First-principles data

According to rev-vdW-DF2, NbWSe2Te2 [P-6m2] has an E_f of -0.5 eV atom⁻¹.